CoO4V [Cmmm], +2% (100) biaxial strain, out-of-plane dimension fixed by PET-MAD-S 1.6 (machine-learned potential) → E(ε) − E(0) 13.92 meV per atom, average in-plane stress (tensile positive) 11.51 GPa
AlGa4In2Sb7 [R3m], +4.5% (11-20) biaxial strain, out-of-plane dimension fixed by DFT (r2SCAN) → E(ε) − E(0) 41.87 meV per atom, average in-plane stress (tensile positive) 4.426 GPa
AuRhSe2 [P6_3/mmc], shear strain of +4.5% between the [0001] and [11-20] directions by PET-OMAD-S (machine-learned potential) → E(ε) − E(0) 2.262 meV per atom, shear stress component 0.713 GPa
AlIn3P2Sb2 [Amm2], +2% [100] uniaxial strain by DFT (PBEsol) → E(ε) − E(0) 2.409 meV per atom, uniaxial normal stress (compression negative) 1.357 GPa
anti-CdCl2-type dicesium oxide, (0001)-plane biaxial strain: -1.5% by PET-OMat-S (machine-learned potential) → E(ε) − E(0) 1.260 meV per atom, average in-plane stress (tensile positive) -0.386 GPa
CaAg2GeS4 [I-42m], -0.5% uniaxial strain along [001] by PET-MAD-S 1.6 (machine-learned potential) → E(ε) − E(0) 0.094 meV per atom, uniaxial normal stress (compression negative) -0.284 GPa
HfMoN6Zr4 [Pm], [001] axis strained by +2.4%, remaining dimensions unchanged by MACE-MPA-0 (machine-learned potential) → E(ε) − E(0) 7.688 meV per atom, uniaxial normal stress (compression negative) 8.403 GPa
CoOSc2 [R-3m], -2% [0001] uniaxial strain by PET-OMat-S (machine-learned potential) → E(ε) − E(0) 2.892 meV per atom, uniaxial normal stress (compression negative) -2.974 GPa
IrLa4O7 [C2/m], -1.5% [010] uniaxial strain by SevenNet-0 (machine-learned potential) → E(ε) − E(0) 1.547 meV per atom, uniaxial normal stress (compression negative) -2.126 GPa
Ag2BaGeSSe3 [Cm], (010)-plane biaxial strain: +0.75% by PET-MAD-S 1.6 (machine-learned potential) → E(ε) − E(0) 0.603 meV per atom, average in-plane stress (tensile positive) 0.477 GPa
ordered Mg0.5Cd0.5Se [Amm2], (100)-plane biaxial strain: +0.5% by PET-OMat-S (machine-learned potential) → E(ε) − E(0) 0.165 meV per atom, average in-plane stress (tensile positive) 0.171 GPa
Cu9NiPt2 [Cmmm], (001)-plane biaxial strain: +3% by EAM (force field) → E(ε) − E(0) 7.206 meV per atom, average in-plane stress (tensile positive) 2.938 GPa
La2Mo2C3 [C2/m], +1.5% biaxial strain in the (100) plane by DFT (r2SCAN) → E(ε) − E(0) 3.797 meV per atom, average in-plane stress (tensile positive) 2.439 GPa
AlB2-type zirconium boride, +1% [0001] uniaxial strain by SevenNet-l3i5 (machine-learned potential) → E(ε) − E(0) 1.163 meV per atom, uniaxial normal stress (compression negative) 3.578 GPa
silver thioaluminate [P3m1], [11-20] axis strained by +1%, remaining dimensions unchanged by WC → E(ε) − E(0) 0.742 meV per atom, uniaxial normal stress (compression negative) 1.266 GPa
Al3As2B4P5 [Imm2], (010)-plane biaxial strain: -1.5% by rMS-RPBEl → E(ε) − E(0) 5.822 meV per atom, average in-plane stress (tensile positive) -3.990 GPa
O8Ti3W [Immm], (001)-plane biaxial strain: +2.4% by DFT (PBEsol) (remark: doubtful) → E(ε) − E(0) 20.11 meV per atom, average in-plane stress (tensile positive) 12.49 GPa
Ir8Ge [I4/mmm], +3% biaxial strain in the (110) plane, other dimensions held by GFN1-xTB (tight binding) → E(ε) − E(0) 14.76 meV per atom, average in-plane stress (tensile positive) 5.374 GPa
FeNi7B4 [Cmm2], +3% shear strain between [001] and [010] by PET-OMat-S (machine-learned potential) → E(ε) − E(0) 2.266 meV per atom, shear stress component 2.749 GPa
Mo2NbO8V [P2/m], (100)-plane biaxial strain: +1% by PET-MAD-S 1.6 (machine-learned potential) → E(ε) − E(0) 1.661 meV per atom, average in-plane stress (tensile positive) 2.450 GPa
FeCoMn [Pnma], +2% uniaxial strain along [010], other dimensions held by MEAM (force field) → E(ε) − E(0) 4.141 meV per atom, uniaxial normal stress (compression negative) 5.546 GPa
Ti3Co2Ni [C2/c], -2.25% uniaxial strain along [001], other dimensions held by MACE-MPA-0 (machine-learned potential) → E(ε) − E(0) 5.512 meV per atom, uniaxial normal stress (compression negative) -5.978 GPa
IrAlO4 [I41md], +1% uniaxial strain along [110] by MACE-MPA-0 (machine-learned potential) → E(ε) − E(0) 0.327 meV per atom, uniaxial normal stress (compression negative) 1.059 GPa
silver orthothiophosphate [Pmn2_1], -3.6% [010] uniaxial strain by PET-OMat-S+D3(BJ) (machine-learned potential) → E(ε) − E(0) 4.588 meV per atom, uniaxial normal stress (compression negative) -1.875 GPa